Crystal & Symmetry & System & Theory & Remark & Result \\
\hline
WMoS4 & Pmmn & temperature: 300 & r²SCAN+rVV10 & - & r2SCAN-BTE phonon thermal conductivity at 300 K, maximised over all directions 99.77 W/mK; directionally averaged lattice thermal conductivity κ$_l$ at 300 K for a monoisotopic composition (Peierls–Boltzmann equation, r2SCAN) 66.09 W/mK; four-phonon scattering fraction for heat-carrying modes at 300 K from the Boltzmann transport equation with r2SCAN 2.3 %; phonon mean free path at 50% cumulative lattice thermal conductivity at 300 K (BTE, r2SCAN) 184.7 nm; κ$_L$ along a at 300 K (BTE, r2SCAN) 2.96 W/mK; lattice thermal cond. κ$_{latt}$ ∥ b (T = 300 K, r2SCAN, Boltzmann eq.) 99.77 W/mK \\
Cd$_3$Ag$_6$Sb$_4$Se$_9$S$_3$ & R3 & - & DFT (r2SCAN) & - & r2SCAN-BTE phonon thermal conductivity at 300 K, maximised over all directions 0.40 W/mK \\
HfLu$_2$O$_5$ & Cmcm & temperature: 300 & DFT (r2SCAN) & - & r2SCAN-BTE phonon thermal conductivity at 300 K, maximised over all directions 14.86 W/mK; directionally averaged lattice thermal conductivity κ$_l$ at 300 K for a monoisotopic composition (Peierls–Boltzmann equation, r2SCAN) 12.18 W/mK; four-phonon scattering fraction for heat-carrying modes at 300 K from the Boltzmann transport equation with r2SCAN 5.6 %; phonon mean free path at 50% cumulative lattice thermal conductivity at 300 K (BTE, r2SCAN) 66.5 nm; κ$_L$ along a at 300 K (BTE, r2SCAN) 12.79 W/mK; lattice thermal cond. κ$_{latt}$ ∥ b (T = 300 K, r2SCAN, Boltzmann eq.) 8.85 W/mK \\
TiPt$_5$Mg$_3$Sr$_3$O$_{18}$ & P312 & temperature: 300 & DFT (r2SCAN) & - & r2SCAN-BTE phonon thermal conductivity at 300 K, maximised over all directions 9.94 W/mK; directionally averaged lattice thermal conductivity κ$_l$ at 300 K for a monoisotopic composition (Peierls–Boltzmann equation, r2SCAN) 7.43 W/mK; four-phonon scattering fraction for heat-carrying modes at 300 K from the Boltzmann transport equation with r2SCAN 7.8 %; phonon mean free path at 50% cumulative lattice thermal conductivity at 300 K (BTE, r2SCAN) 23.9 nm; κ$_L$ along a at 300 K (BTE, r2SCAN) 9.94 W/mK; lattice thermal cond. κ$_{latt}$ ∥ b (T = 300 K, r2SCAN, Boltzmann eq.) 9.94 W/mK \\
AlGe$_2$Si$_2$As & Pmn2$_1$ & - & r²SCAN+rVV10 & - & r2SCAN-BTE phonon thermal conductivity at 300 K, maximised over all directions 54.98 W/mK; relative increase in κ$_{ph}$ at T = 300 K with all elements monoisotopic (r²SCAN including dispersion forces) 8.3 % \\
WO$_3$ & C2 & temperature: 300 & DFT (r2SCAN) & - & r2SCAN-BTE phonon thermal conductivity at 300 K, maximised over all directions 6.63 W/mK; directionally averaged lattice thermal conductivity κ$_l$ at 300 K for a monoisotopic composition (Peierls–Boltzmann equation, r2SCAN) 3.24 W/mK; four-phonon scattering fraction for heat-carrying modes at 300 K from the Boltzmann transport equation with r2SCAN 10.7 %; phonon mean free path at 50% cumulative lattice thermal conductivity at 300 K (BTE, r2SCAN) 6.2 nm; κ$_L$ along a at 300 K (BTE, r2SCAN) 1.58 W/mK; lattice thermal cond. κ$_{latt}$ ∥ b (T = 300 K, r2SCAN, Boltzmann eq.) 6.63 W/mK \\
phenakite-type Be$_2$GeO$_4$ & - & temperature: 300 & DFT (r2SCAN) & - & r2SCAN-BTE phonon thermal conductivity at 300 K, maximised over all directions 41.08 W/mK; directionally averaged lattice thermal conductivity κ$_l$ at 300 K for a monoisotopic composition (Peierls–Boltzmann equation, r2SCAN) 33.11 W/mK; four-phonon scattering fraction for heat-carrying modes at 300 K from the Boltzmann transport equation with r2SCAN 2.5 %; phonon mean free path at 50% cumulative lattice thermal conductivity at 300 K (BTE, r2SCAN) 235.9 nm; κ$_L$ along a at 300 K (BTE, r2SCAN) 26.68 W/mK; lattice thermal cond. κ$_{latt}$ ∥ b (T = 300 K, r2SCAN, Boltzmann eq.) 26.68 W/mK \\
TlSbSe$_2$ & P2$_1$/m & - & r²SCAN+rVV10 & - & r2SCAN-BTE phonon thermal conductivity at 300 K, maximised over all directions 1.05 W/mK \\
WZnN$_2$ & P6$_3$mc & temperature: 300 & DFT (r2SCAN) & without scattering by electrons & r2SCAN-BTE phonon thermal conductivity at 300 K, maximised over all directions 32.13 W/mK; directionally averaged lattice thermal conductivity κ$_l$ at 300 K for a monoisotopic composition (Peierls–Boltzmann equation, r2SCAN) 26.50 W/mK; κ$_L$ along a at 300 K (BTE, r2SCAN) 32.13 W/mK; lattice thermal cond. κ$_{latt}$ ∥ b (T = 300 K, r2SCAN, Boltzmann eq.) 32.13 W/mK; lattice thermal conductivity along the c axis at 300 K (BTE, r2SCAN) 12.10 W/mK \\
Al$_4$GeSiAs$_4$ & R3m & temperature: 300 & DFT (r2SCAN) & - & r2SCAN-BTE phonon thermal conductivity at 300 K, maximised over all directions 86.58 W/mK; directionally averaged lattice thermal conductivity κ$_l$ at 300 K for a monoisotopic composition (Peierls–Boltzmann equation, r2SCAN) 86.39 W/mK; four-phonon scattering fraction for heat-carrying modes at 300 K from the Boltzmann transport equation with r2SCAN 15.5 %; phonon mean free path at 50% cumulative lattice thermal conductivity at 300 K (BTE, r2SCAN) 385.6 nm; κ$_L$ along a at 300 K (BTE, r2SCAN) 86.58 W/mK; lattice thermal cond. κ$_{latt}$ ∥ b (T = 300 K, r2SCAN, Boltzmann eq.) 86.58 W/mK \\
Cu3TaTe4 & P-43m & temperature: 300 & DFT (r2SCAN) & - & r2SCAN-BTE phonon thermal conductivity at 300 K, maximised over all directions 4.43 W/mK; directionally averaged lattice thermal conductivity κ$_l$ at 300 K for a monoisotopic composition (Peierls–Boltzmann equation, r2SCAN) 4.49 W/mK; four-phonon scattering fraction for heat-carrying modes at 300 K from the Boltzmann transport equation with r2SCAN 8.1 %; phonon mean free path at 50% cumulative lattice thermal conductivity at 300 K (BTE, r2SCAN) 69.9 nm; κ$_L$ along a at 300 K (BTE, r2SCAN) 4.43 W/mK; lattice thermal cond. κ$_{latt}$ ∥ b (T = 300 K, r2SCAN, Boltzmann eq.) 4.43 W/mK \\
Ag3Cu3P2S8 & P1 & - & DFT (r2SCAN) & - & r2SCAN-BTE phonon thermal conductivity at 300 K, maximised over all directions 0.65 W/mK; directionally averaged lattice thermal conductivity κ$_l$ at 300 K for a monoisotopic composition (Peierls–Boltzmann equation, r2SCAN) 0.60 W/mK; four-phonon scattering fraction for heat-carrying modes at 300 K from the Boltzmann transport equation with r2SCAN 24.0 %; phonon mean free path at 50% cumulative lattice thermal conductivity at 300 K (BTE, r2SCAN) 29.7 nm; κ$_L$ along a at 300 K (BTE, r2SCAN) 0.60 W/mK; lattice thermal cond. κ$_{latt}$ ∥ b (T = 300 K, r2SCAN, Boltzmann eq.) 0.58 W/mK \\
GaAuZn$_2$Te$_4$ & I$\bar{4}$2m & temperature: 300 & r²SCAN+rVV10 & - & r2SCAN-BTE phonon thermal conductivity at 300 K, maximised over all directions 1.77 W/mK; directionally averaged lattice thermal conductivity κ$_l$ at 300 K for a monoisotopic composition (Peierls–Boltzmann equation, r2SCAN) 1.64 W/mK; four-phonon scattering fraction for heat-carrying modes at 300 K from the Boltzmann transport equation with r2SCAN 28.9 %; phonon mean free path at 50% cumulative lattice thermal conductivity at 300 K (BTE, r2SCAN) 25.5 nm; κ$_L$ along a at 300 K (BTE, r2SCAN) 1.77 W/mK; lattice thermal cond. κ$_{latt}$ ∥ b (T = 300 K, r2SCAN, Boltzmann eq.) 1.77 W/mK \\
Nb$_4$CaSr$_2$O$_8$Te & P2$_1$/m & temperature: 300 & DFT (r2SCAN) & - & r2SCAN-BTE phonon thermal conductivity at 300 K, maximised over all directions 10.41 W/mK; directionally averaged lattice thermal conductivity κ$_l$ at 300 K for a monoisotopic composition (Peierls–Boltzmann equation, r2SCAN) 7.58 W/mK; four-phonon scattering fraction for heat-carrying modes at 300 K from the Boltzmann transport equation with r2SCAN 5.2 %; phonon mean free path at 50% cumulative lattice thermal conductivity at 300 K (BTE, r2SCAN) 18.1 nm; κ$_L$ along a at 300 K (BTE, r2SCAN) 10.20 W/mK; lattice thermal cond. κ$_{latt}$ ∥ b (T = 300 K, r2SCAN, Boltzmann eq.) 10.41 W/mK \\
SnPt$_2$S$_6$ & P$\bar{3}$m1 & temperature: 300 & r²SCAN+rVV10 & - & r2SCAN-BTE phonon thermal conductivity at 300 K, maximised over all directions 67.94 W/mK; directionally averaged lattice thermal conductivity κ$_l$ at 300 K for a monoisotopic composition (Peierls–Boltzmann equation, r2SCAN) 46.72 W/mK; four-phonon scattering fraction for heat-carrying modes at 300 K from the Boltzmann transport equation with r2SCAN 4.6 %; phonon mean free path at 50% cumulative lattice thermal conductivity at 300 K (BTE, r2SCAN) 150.5 nm; κ$_L$ along a at 300 K (BTE, r2SCAN) 67.94 W/mK; lattice thermal cond. κ$_{latt}$ ∥ b (T = 300 K, r2SCAN, Boltzmann eq.) 67.94 W/mK \\
WAlDyO$_6$ & Pna2$_1$ & temperature: 300 & DFT (r2SCAN) & - & r2SCAN-BTE phonon thermal conductivity at 300 K, maximised over all directions 8.71 W/mK; directionally averaged lattice thermal conductivity κ$_l$ at 300 K for a monoisotopic composition (Peierls–Boltzmann equation, r2SCAN) 7.29 W/mK; four-phonon scattering fraction for heat-carrying modes at 300 K from the Boltzmann transport equation with r2SCAN 2.6 %; phonon mean free path at 50% cumulative lattice thermal conductivity at 300 K (BTE, r2SCAN) 58.2 nm; κ$_L$ along a at 300 K (BTE, r2SCAN) 5.58 W/mK; lattice thermal cond. κ$_{latt}$ ∥ b (T = 300 K, r2SCAN, Boltzmann eq.) 7.40 W/mK \\
Ge$_2$SiAs & R$\bar{3}$m & temperature: 300 & r²SCAN+D4 & - & r2SCAN-BTE phonon thermal conductivity at 300 K, maximised over all directions 49.04 W/mK; directionally averaged lattice thermal conductivity κ$_l$ at 300 K for a monoisotopic composition (Peierls–Boltzmann equation, r2SCAN) 39.72 W/mK; four-phonon scattering fraction for heat-carrying modes at 300 K from the Boltzmann transport equation with r2SCAN 9.5 %; phonon mean free path at 50% cumulative lattice thermal conductivity at 300 K (BTE, r2SCAN) 163.0 nm; κ$_L$ along a at 300 K (BTE, r2SCAN) 49.04 W/mK; lattice thermal cond. κ$_{latt}$ ∥ b (T = 300 K, r2SCAN, Boltzmann eq.) 49.04 W/mK \\
Gd$_3$O$_3$N & R3m & temperature: 300 & DFT (r2SCAN) & without scattering by spins & r2SCAN-BTE phonon thermal conductivity at 300 K, maximised over all directions 5.71 W/mK; directionally averaged lattice thermal conductivity κ$_l$ at 300 K for a monoisotopic composition (Peierls–Boltzmann equation, r2SCAN) 5.17 W/mK; κ$_L$ along a at 300 K (BTE, r2SCAN) 5.71 W/mK; lattice thermal cond. κ$_{latt}$ ∥ b (T = 300 K, r2SCAN, Boltzmann eq.) 5.71 W/mK; lattice thermal conductivity along the c axis at 300 K (BTE, r2SCAN) 4.02 W/mK \\
MgAlSiAs3 & C2221 & temperature: 300 & DFT (r2SCAN) & - & r2SCAN-BTE phonon thermal conductivity at 300 K, maximised over all directions 30.53 W/mK; directionally averaged lattice thermal conductivity κ$_l$ at 300 K for a monoisotopic composition (Peierls–Boltzmann equation, r2SCAN) 27.48 W/mK; four-phonon scattering fraction for heat-carrying modes at 300 K from the Boltzmann transport equation with r2SCAN 10.6 %; phonon mean free path at 50% cumulative lattice thermal conductivity at 300 K (BTE, r2SCAN) 322.6 nm; κ$_L$ along a at 300 K (BTE, r2SCAN) 23.45 W/mK; lattice thermal cond. κ$_{latt}$ ∥ b (T = 300 K, r2SCAN, Boltzmann eq.) 27.80 W/mK \\
ZnAg$_2$GeTe$_4$ & I$\bar{4}$ & temperature: 300 & r²SCAN+rVV10 & - & r2SCAN-BTE phonon thermal conductivity at 300 K, maximised over all directions 1.26 W/mK; directionally averaged lattice thermal conductivity κ$_l$ at 300 K for a monoisotopic composition (Peierls–Boltzmann equation, r2SCAN) 1.24 W/mK; four-phonon scattering fraction for heat-carrying modes at 300 K from the Boltzmann transport equation with r2SCAN 25.8 %; phonon mean free path at 50% cumulative lattice thermal conductivity at 300 K (BTE, r2SCAN) 43.2 nm; κ$_L$ along a at 300 K (BTE, r2SCAN) 1.26 W/mK; lattice thermal cond. κ$_{latt}$ ∥ b (T = 300 K, r2SCAN, Boltzmann eq.) 1.26 W/mK \\
Al$_4$GaP$_5$ & Imm2 & - & r²SCAN+rVV10 & - & r2SCAN-BTE phonon thermal conductivity at 300 K, maximised over all directions 55.53 W/mK \\
Be$_2$MgS$_3$ & I$\bar{4}$m2 & temperature: 300, grain: 20 & DFT (r2SCAN) & - & r2SCAN-BTE phonon thermal conductivity at 300 K, maximised over all directions 40.09 W/mK; directionally averaged lattice thermal conductivity κ$_l$ at 300 K for a monoisotopic composition (Peierls–Boltzmann equation, r2SCAN) 35.38 W/mK; four-phonon scattering fraction for heat-carrying modes at 300 K from the Boltzmann transport equation with r2SCAN 5.0 %; phonon mean free path at 50% cumulative lattice thermal conductivity at 300 K (BTE, r2SCAN) 76.9 nm; κ$_L$ along a at 300 K (BTE, r2SCAN) 40.09 W/mK; lattice thermal cond. κ$_{latt}$ ∥ b (T = 300 K, r2SCAN, Boltzmann eq.) 40.09 W/mK \\
GeSiS$_3$ & P2$_1$/c & - & r²SCAN+rVV10 & - & r2SCAN-BTE phonon thermal conductivity at 300 K, maximised over all directions 3.44 W/mK \\
InSiS$_3$ & P$\bar{3}$1m & - & r²SCAN+rVV10 & - & r2SCAN-BTE phonon thermal conductivity at 300 K, maximised over all directions 6.88 W/mK \\
ZnCdSb$_2$ & Pca2$_1$ & temperature: 300 & r²SCAN+rVV10 & - & r2SCAN-BTE phonon thermal conductivity at 300 K, maximised over all directions 1.66 W/mK; directionally averaged lattice thermal conductivity κ$_l$ at 300 K for a monoisotopic composition (Peierls–Boltzmann equation, r2SCAN) 1.52 W/mK; four-phonon scattering fraction for heat-carrying modes at 300 K from the Boltzmann transport equation with r2SCAN 11.7 %; phonon mean free path at 50% cumulative lattice thermal conductivity at 300 K (BTE, r2SCAN) 88.2 nm; κ$_L$ along a at 300 K (BTE, r2SCAN) 1.66 W/mK; lattice thermal cond. κ$_{latt}$ ∥ b (T = 300 K, r2SCAN, Boltzmann eq.) 1.46 W/mK \\
NiKF$_5$ & P2$_1$2$_1$2$_1$ & temperature: 300 & DFT (r2SCAN) & - & r2SCAN-BTE phonon thermal conductivity at 300 K, maximised over all directions 1.19 W/mK; directionally averaged lattice thermal conductivity κ$_l$ at 300 K for a monoisotopic composition (Peierls–Boltzmann equation, r2SCAN) 0.87 W/mK; four-phonon scattering fraction for heat-carrying modes at 300 K from the Boltzmann transport equation with r2SCAN 15.0 %; phonon mean free path at 50% cumulative lattice thermal conductivity at 300 K (BTE, r2SCAN) 6.9 nm; κ$_L$ along a at 300 K (BTE, r2SCAN) 0.72 W/mK; lattice thermal cond. κ$_{latt}$ ∥ b (T = 300 K, r2SCAN, Boltzmann eq.) 0.70 W/mK \\
ZnCdHg$_2$S$_4$ & I$\bar{4}$2m & temperature: 300 & r²SCAN+rVV10 & - & r2SCAN-BTE phonon thermal conductivity at 300 K, maximised over all directions 1.24 W/mK; directionally averaged lattice thermal conductivity κ$_l$ at 300 K for a monoisotopic composition (Peierls–Boltzmann equation, r2SCAN) 1.06 W/mK; four-phonon scattering fraction for heat-carrying modes at 300 K from the Boltzmann transport equation with r2SCAN 39.8 %; phonon mean free path at 50% cumulative lattice thermal conductivity at 300 K (BTE, r2SCAN) 6.7 nm; κ$_L$ along a at 300 K (BTE, r2SCAN) 1.24 W/mK; lattice thermal cond. κ$_{latt}$ ∥ b (T = 300 K, r2SCAN, Boltzmann eq.) 1.24 W/mK \\
Zn2PI & Pna21 & temperature: 300 & r²SCAN+rVV10 & - & r2SCAN-BTE phonon thermal conductivity at 300 K, maximised over all directions 1.13 W/mK; directionally averaged lattice thermal conductivity κ$_l$ at 300 K for a monoisotopic composition (Peierls–Boltzmann equation, r2SCAN) 1.06 W/mK; four-phonon scattering fraction for heat-carrying modes at 300 K from the Boltzmann transport equation with r2SCAN 22.2 %; phonon mean free path at 50% cumulative lattice thermal conductivity at 300 K (BTE, r2SCAN) 9.7 nm; κ$_L$ along a at 300 K (BTE, r2SCAN) 1.00 W/mK; lattice thermal cond. κ$_{latt}$ ∥ b (T = 300 K, r2SCAN, Boltzmann eq.) 1.01 W/mK \\
BiTlTe$_2$ & R3m & temperature: 300 & r²SCAN+rVV10 & - & r2SCAN-BTE phonon thermal conductivity at 300 K, maximised over all directions 0.79 W/mK; directionally averaged lattice thermal conductivity κ$_l$ at 300 K for a monoisotopic composition (Peierls–Boltzmann equation, r2SCAN) 0.74 W/mK; four-phonon scattering fraction for heat-carrying modes at 300 K from the Boltzmann transport equation with r2SCAN 15.3 %; phonon mean free path at 50% cumulative lattice thermal conductivity at 300 K (BTE, r2SCAN) 7.4 nm; κ$_L$ along a at 300 K (BTE, r2SCAN) 0.79 W/mK; lattice thermal cond. κ$_{latt}$ ∥ b (T = 300 K, r2SCAN, Boltzmann eq.) 0.79 W/mK \\
CdMg$_2$O$_3$ & P$\bar{3}$m1 & - & DFT (r2SCAN) & - & r2SCAN-BTE phonon thermal conductivity at 300 K, maximised over all directions 11.67 W/mK \\
Ba2AlNbO6 & Fm-3m & temperature: 300 & DFT (r2SCAN) & - & r2SCAN-BTE phonon thermal conductivity at 300 K, maximised over all directions 9.03 W/mK; directionally averaged lattice thermal conductivity κ$_l$ at 300 K for a monoisotopic composition (Peierls–Boltzmann equation, r2SCAN) 9.07 W/mK; four-phonon scattering fraction for heat-carrying modes at 300 K from the Boltzmann transport equation with r2SCAN 4.4 %; phonon mean free path at 50% cumulative lattice thermal conductivity at 300 K (BTE, r2SCAN) 48.7 nm; κ$_L$ along a at 300 K (BTE, r2SCAN) 9.03 W/mK; lattice thermal cond. κ$_{latt}$ ∥ b (T = 300 K, r2SCAN, Boltzmann eq.) 9.03 W/mK \\
Tl2Ga3Al3Te10 & R32 & temperature: 300 & DFT (r2SCAN) & - & r2SCAN-BTE phonon thermal conductivity at 300 K, maximised over all directions 0.62 W/mK; directionally averaged lattice thermal conductivity κ$_l$ at 300 K for a monoisotopic composition (Peierls–Boltzmann equation, r2SCAN) 0.46 W/mK; four-phonon scattering fraction for heat-carrying modes at 300 K from the Boltzmann transport equation with r2SCAN 12.0 %; phonon mean free path at 50% cumulative lattice thermal conductivity at 300 K (BTE, r2SCAN) 42.4 nm; κ$_L$ along a at 300 K (BTE, r2SCAN) 0.38 W/mK; lattice thermal cond. κ$_{latt}$ ∥ b (T = 300 K, r2SCAN, Boltzmann eq.) 0.38 W/mK \\